DFT results

Ca3LaSb3 [R3c]
functional: r2SCAN+rVV10
volume: 31.0 Å³/atom

MgScTiS4 [Pm]
functional: r2SCAN
volume: 20.7 Å³/atom

LuFe10Si2 [Immm]
functional: r2SCAN
volume: 12.7 Å³/atom

Hf4Ta2C3N2 [R-3m]
functional: r2SCAN
volume: 12.5 Å³/atom

La2MnN3 [Immm]
functional: r2SCAN
volume: 15.2 Å³/atom

BaHfSe3 [Pnma]
functional: r2SCANh
volume: 27.6 Å³/atom

Ga7B3 [P21/m]
functional: r2SCAN
volume: 16.9 Å³/atom

TaFe2AlC2 [P63/mmc]
functional: r2SCAN
volume: 11.0 Å³/atom

W3O5 [Pnnm]
functional: HSE06
volume: 12.4 Å³/atom

SrZr2O5 [Fddd]
functional: r2SCAN
volume: 13.9 Å³/atom

Ru7Si8 [Pm-3m]
functional: r2SCAN
volume: 12.9 Å³/atom

YCu3O6 [C2/m]
functional: r2SCAN
volume: 11.5 Å³/atom